When the GeH(GeH3)2-GeH3 germanium cluster model with its Ge-Ge bond oxidized by H2O2 and HCl in aqueous solution (3 additional explicit water molecules, 1 M preassociated etchant, single-step oxidation) is calculated with ωB97M-V/SMD//B3LYP-D4 (remark: this method missed its lab check), the Gibbs energy change ΔG for forming the prereaction complex from the separated reactants at 25 °C is 29.3 kJ mol⁻¹ and the relative free energy of the product complex (PC) at 25 °C, with the sum of the isolated reactants set to zero is -337.1 kJ mol⁻¹.
When Ta on Hf's site next to Y on Zr's site in HfZrO4 (Pc) (polar orthorhombic phase, Hf and Zr in alternate (001) planes, charge +1, spin 1/2, about C1 symmetry, nucleus: O with 2 Hf at 2.05 to 2.28 Å and 1 Zr at 2.17 Å, 2.39 Å from the atom with the most spin) is calculated with DD-PBE0 on HSE06 geometries (remark: a lower, rearranged state exists), the a_iso(¹⁷O) is -32.4 MHz, the uniaxial hyperfine constant b of the oxygen-17 nucleus (A∥ = a + 2b) is -43.6 MHz, the ¹⁷O NQCC is -4.32 MHz and the site spin magnetisation (Voronoi-cell integration) is 0.267 electrons.
We ran r2SCAN+rVV10 on a single Co adatom on Ta(110) with Si in a quarter of its top layer (remark: this method missed its lab check on metal adatoms; the adatom is metastable, as it's lower once it enters or rearranges the surface; probably depends on the cell's size; the added element's arrangement is assumed) and found that its adsorption energy relative to the free atom (negative = bound) is -4.889 eV.
When the transition state for the protolysis reaction In(CH3)3 + CH3CH(CH3)OH → In(CH3CH(CH3)O)(CH3)2 + CH4 in the gas phase (singlet PES) is calculated with ωB97X-D3(BJ), the breaking indium–carbon bond distance is 2.42 Å, the Mayer bond order for the In-C bond being cleaved is 0.53, the breaking hydrogen–oxygen bond distance is 1.22 Å, the Mayer bond order for the H-O bond being cleaved is 0.45, the incipient In–O bond distance is 2.20 Å and the MBO of the forming In–O bond is 0.40.
We ran optB88-vdW//rev-vdW-DF2 on the reaction 14 Mo2N(s) + Mo(CO)6(g) → 6 Mo2C(s) + 3 MoO2(s) + 14 MoN(s) (remark: this method missed its lab check, putting depositions too far uphill) and found that its reaction energy (electronic) is -13.29 eV, its ΔrG at 200 °C, pi = 1 bar for every gas is -10.69 eV, its ΔrG at 300 °C, pi = 1 bar for every gas is -10.12 eV and its ΔrG at 400 °C, pi = 1 bar for every gas is -9.54 eV.
We ran HSE06 ΔSCF on r2SCAN+rVV10 geometries on a surface Si atom (bonded to H, Si and Ge, and to S of the adsorbate; 0.1 Å above the adsorbate-free surface's top heavy atom) beside adsorbed atomic S on Si0.5Ge0.5(100)-(2×1), with one H on each dimer atom (coverage 0.82 per nm²) (remark: its lab check passed, but had no case like this; one random arrangement of the alloy; a bond of the surface opens) and found that its Si 2p3/2 BE (vs. E_vac of the adsorbate-free surface, one-point calibration to experiment) is 104.70 eV and its ΔBE(Si 2p3/2) vs. the substrate peak is 0.70 eV.
We ran r2SCAN+rVV10 with HSE06 band edges on a Ba atom occupying a Sb lattice site in BiSbTe3 (P2/m) (chemically ordered alloy) (remark: this method missed its lab check) and found that its most positive stable charge state is 0.00 e and its lowest value of q among the stable charge states is -1 e.
We ran DFT (LDA) on a parallel bilayer of CdI2-type ZnCl2 sliding from AbC AbC to AbC BcA stacking (stacking listed bottom to top, anions in uppercase) (remark: not checked against measurements) and found that its cell parameter a (kept at the isolated-layer value) is 3.465 Å, its sliding barrier starting from the AbC AbC stacking configuration is 8.57 meV per unit cell, its interlayer sliding barrier per area (AbC AbC start) is 0.824 meV/Å^2, its barrier to interlayer sliding from the AbC BcA stacking order is 8.05 meV per unit cell and its max. interlayer shear stress τ_max leaving AbC AbC stacking order is 206 MPa.